At the r2SCAN+rVV10 level, the InSe(0001) [P63/mmc]/As2Te3(100) [C2/m] interface shows a work of separation of 0.180 J/m², a shortest distance across of 3.54 Å and an interface dipole of 0.0494 eV.